Computed values

At the r2SCAN level, Au<sub>2</sub>Cu<sub>3</sub> (space group I4/mmm) (P = 6 GPa) shows a volumetric strain of -3.455 %.
According to Buckingham (force field), anatase TiO2 (space group I41/amd) (+0.8% uniaxial strain along [001]) has a minimum optical phonon frequency ω<sub>min</sub> at the Γ point (imaginary modes negative) of 224.2 1/cm.